First-principles data

| Formula | Space group | System | Theory | Remark | Result | experimental value |
|---|---|---|---|---|---|---|
| GaAlAsSb | P3m1 | (11-20) surface, 4.2 Å film | HSEsol | - | calculated band gap 2.27 eV | - |
| orthorhombic tridymite (SiO$_2$) | No. 20 | (110) slab, slab thickness = 13.1 Å | LDA | doubtful: it includes the strain energy of another functional's geometry | surface energy 1.98 J/m2 | SiO2 (phase not stated): mean surface energy = 0.287 J/m² |
| Pt$_3$Ge$_2$ | No. 63 | - | PBE | - | lattice constant a 3.536 Å; lattice constant b 12.27 Å; lattice constant c 7.645 Å; density 14.63 g/cm³; mean distance to the nearest neighbour 2.586 Å; shortest distance between two atoms 2.573 Å | - |
| Sc$_2$YAlO$_6$ | No. 8 | - | r²SCAN | - | calculated widest gap near the Fermi level 4.333 eV; calculated gap between filled and empty levels 4.333 eV | - |
| BiSbSe2Te | P2/m | - | PBE+D3(BJ) | - | mean spacing of the layers 9.617 Å | - |
| MgZnSe$_2$ (11$\bar{2}$0) surface | No. 160 | slab thickness = 12.4 Å | HSE06@PBE | - | calculated smallest direct gap 2.943 eV | - |
| Tl$_9$Sb$_2$AsS$_9$ | No. 156 | - | PBE | - | formation energy -0.33 eV/atom | - |
| In$_4$Se$_3$S | - | 2D sheet | PBEsol+D3(BJ) | doubtful | ionization energy 6.02 eV | - |
| GeSi$_3$ | No. 63 | neutral antisite silicon on the germanium sublattice ($\mathrm{Si_{Ge}}$), cell size N$_{atoms}$ = 32 | HSE06@PBE | - | calculated widest gap near the Fermi level 1.041 eV; calculated gap between filled and empty levels 1.041 eV | - |
| zinc-blende GaP | F-43m | (110) surface, 9.6 Å film | PBE | - | calculated band gap 1.08 eV | GaP (F-43m): band gap = 2.24 eV (p-type) |
| W3Mo5N8 | Cm | neutral N vacancy (site 5 of 6), 32-atom cell, from the pure elements | PET-OMAD-S (machine-learned potential) | - | formation energy 2.18 eV | - |
| ZrPt$_2$Se$_6$ | No. 164 | iodine-on-selenium substitution ($\mathrm{I_{Se}}$) (site 2 of 3), substituted fraction x = 1/24 | LDA | - | density of states within about 0.4 eV of the Fermi level 0.291 states/eV per atom | - |
| Ga4SnSiO10 | Amm2 | N substituting for O (site 2 of 6), 3.33% N | PBEsol | - | net spin moment of the cell 1 μB; largest spin moment on one atom 0.547 μB | - |
| Ga$_2$AlAsSb$_2$ | No. 156 | tin-on-aluminum substitution ($\mathrm{Sn_{Al}}$), substituted fraction x = 1/4 | r²SCAN | - | lattice constant a 4.286 Å; lattice constant c 10.46 Å; mean distance from the doped site to its 4 nearest neighbours 2.761 Å; change in volume per atom 2.428 % | - |
| CrIBr2 | - | sheet | PBEsol | - | mean distance to the nearest neighbour 2.531 Å; height between the outermost atoms 3.228 Å; lattice constant a 6.525 Å; lattice constant b 11.09 Å; mean distance from I to its 2 nearest neighbours 2.671 Å; mean distance from Br to its 2 nearest neighbours 2.488 Å | - |
| CsCl-type TiZn | - | neutral titanium monovacancy ($\mathrm{V_{Ti}}$), Ti-rich case, periodic cell with 32 atoms | PBEsol | - | formation energy 2.01 eV | - |